DFT results

[PBEsol at r²SCAN's lattice] 4H-carborundum, complex of a N substitutional on C and a N substitutional on C, 4H polytype, charge 0, Cs symmetry: mean N–Si distance over 3 neighbors of the defect N with the longer nearest-Si distance = 1.855 Å, average N–Si bond length (3 bonds) for the defect N atom closer to its nearest Si = 1.825 Å
[rev-vdW-DF2] antiparallel HfS2 homobilayer with the stacking sequence AbC AcB, sites lettered from the bottom, anions in capitals, doped by two symmetric gates, carriers at 300 K, atoms held fixed, steps are vacuum above minus below, each extrapolated to the plane midway between the outermost atoms (remark: the same calculation in r2SCAN+rVV10 missed its lab check): electrostatic potential step at p = 3×10¹³ cm⁻² = 21.1 mV, electrostatic potential step at p = 1×10¹³ cm⁻² = 27.6 mV, electrostatic potential step at p = 0.3×10¹³ cm⁻² = 37.3 mV, electrostatic potential step without doping = 47.2 mV, electrostatic potential step Δφ at a 2D electron density of 0.3×10¹³ cm⁻² = 33.1 mV, electrostatic potential step Δφ at a 2D electron density of 1×10¹³ cm⁻² = 19.5 mV
[hybrid DFT (HSE06)] substitutional N at the O site in a-InGaZnO with In:Ga:Zn = 5:1:3, at an O site originally bonded to Zn at 1.99 Å, In at 2.08 Å, Zn at 2.12 Å, In at 2.19 Å, Fermi level at the conduction band minimum, against ½N2 and ½O2 (remark: a learned potential made the glass; not checked against measurements, and a related check on crystals missed; a single hole may be bound too weakly; one site in one model; may include the glass's own relaxation): E_f (q = 0) = 4.56 eV
[PBE0-D3(BJ)//ωB97X-D3(BJ)] gas-phase dissociation SiCl3(StBu) → SiCl3 + StBu (remark: not checked against measurements): bond cleavage energy at 0 K = 3.63 eV
[DFT (r2SCAN)] P-doped Σ3 (111)[1-10] symmetric tilt grain boundary of fcc Ir, most stable site, one solute atom per 0.77 nm²: distance from the P solute to the nearest Ir atom = 2.37 Å, net Bader charge of the P solute = 0.16 e, volume of the Voronoi polyhedron around the P solute = 14.0 Å^3
[RPBE] IrAl (CsCl prototype), Σ3 (112)[1-10] symmetric tilt grain boundary, Al on Ir site, one antisite atom per 0.88 nm² (remark: not checked against measurements): change in interfacial cohesion per antisite atom from the Rice-Wang thermodynamic model (negative = embrittling), antisite atom relaxed to its most stable site on either fracture surface = -1.87 eV
[r²SCAN+rVV10] CuCl2(001), top Cu atom (originally bonded to 4 Cl) carrying 1 I (the surface has 1 Cl fewer), 1.67 nm² cell (remark: a lower magnetic state may exist): Bader charge q of the copper atom = 0.91 e, Δz of the Cu atom (positive outward) = 0.12 Å, length of the shortest bond between Cu and a surface atom = 2.26 Å, number of surface atoms still bonded to the Cu atom = 3
[hybrid DFT (HSE06)] missing O atom near the interface of amorphous Al2O3 with amorphous In3GaZn2O8, 1.3 Å into the amorphous Al2O3 from interface 1 (remark: one site in one model; one charge is only metastable; this method missed its lab check): +1/0 CTL referenced to the VBM of amorphous In3GaZn2O8 = 2.71 eV
[r²SCAN+rVV10] fluorinated (010) face of β-phase Ga2O3 in a rearranged configuration with both terminal and bridging F atoms, after adsorbing 0.7 molecules of HF per square nanometer, 1.37 nm² cell (remark: a rebuilt layer, which a real surface needn't reach): pre-modification mean Bader charge of surface O that becomes bonded to 1 added H = -1.32 e, final-state mean Bader charge of surface oxygen bonded to 1 added H = -1.29 e, mean interatomic distance, prior to modification, along the O–Ga back bonds that stay intact, for surface O binding 1 added H = 1.873 Å, avg. O-Ga back bond length, modified surface, intact bonds, surface O with 1 added H = 1.904 Å
[HSE06 on r²SCAN geometries] amorphous-phase InGaZnO4, O atom (bonded to 1 Ga and 2 Zn; 3.16 Å from the defect) at interstitial H (charge -1; as a hydroxyl; nearest metals Ga at 2.6 Å, Zn at 2.6 Å, Zn at 2.7 Å, In at 3.0 Å and Ga at 3.2 Å) (remark: such values missed their lab check; a learned potential made the glass; it may ionize in a larger cell; metals trap two of the electrons, and in HSE06 such forms are almost never as stable as charge +1; includes a lasting rearrangement of the glass): ¹⁷O quadrupole coupling constant (C_Q) = 4.73 MHz
[ωB97M-V/SMD//B3LYP-D4 with no outer waters and a literature proton hydration energy] the aqueous equilibrium [Pd(C6H5N3)(H2O)3]²⁺ ⇌ [Pd(C6H4N3)(H2O)3]⁺ + H⁺, ligand, in any protonation state: benzotriazole (remark: this method missed its lab check; the method's mean absolute error on like measurements is 4.1 log units): acid dissociation constant (pKa) at 25 °C = -1.2, standard reaction free energy ΔG° at 25 °C = -6.9 kJ mol⁻¹
[r²SCAN-D4//ωB97X-D3(BJ)] gaseous guan, name: the neutral radical of the N,N'-diisopropyl-2-dimethylamidoguanidinato ligand (remark: this method's mean absolute error is over its lab check's limit): adiabatic EA = 1.88 eV
[optB88-vdW//rev-vdW-DF2] an adlayer of SiF on Co/Si-terminated CoSi2(110), 1.21 nm² cell (remark: not checked against measurements; at best metastable in rev-vdW-DF2): average formation energy per adsorbate at a coverage of 12.4 nm⁻², relative to gas-phase HF, SiH4 and H2 = -1.44 eV
[r²SCAN+rVV10] single-layer SnSe with the SnS-type structure, at +2% strain along the armchair axis with the other axis held, uniform polarization reversal at fixed lattice, s is the path length over all atoms (remark: not checked against measurements): cation off-centring along the armchair axis at path coordinate s = 0.12 Å = 0.35 Å, cation off-centring along the armchair axis at path coordinate s = 0.26 Å = 0.25 Å, cation off-centring along the armchair axis at path coordinate s = 0.43 Å = 0.12 Å, cation off-centring along the armchair axis at path coordinate s = 0.57 Å = 0.04 Å, cation off-centring along the armchair axis at path coordinate s = 0.69 Å = 0.00 Å
[ωB97M-V//ωB97X-D3(BJ)] gas-phase dissociative electron attachment e⁻ + HCOOMe → CH3OCO + H⁻, parent molecule: methyl formate (remark: not checked against measurements): thermodynamic energy threshold E_thr at 0 K = 3.46 eV
[r²SCAN ΔSCF on r²SCAN+rVV10 geometries] AlN(10-10) slab with each top Al terminated by a single NH2 and each top N by a single H, surface N atom (bonded to 2 H and Al, and to Al of the adsorbate; donating 2 H bonds to N; level with the adsorbate-free surface's top heavy atom; one of 2 alike) beside the adsorbed product of the step N-H* + AlBr3 → N-AlBr2* + HBr, coverage 1.08 per nm² (remark: its lab check passed, but had no case like this; the product may have lower forms): N 1s binding energy (referenced to the vacuum level of the adsorbate-free surface, calibrated to one measured line) = 402.36 eV, N 1s core-level shift with respect to the substrate line = 1.50 eV, initial-state part of BE(N 1s) − BE(substrate N 1s) = 0.60 eV, final-state (screening) contribution to the N 1s binding energy shift from the substrate line = 0.90 eV